First-principles data

[GW (G0W0 from PBE)] RbO3Br (R3m): calculated energy gap = 6.2 eV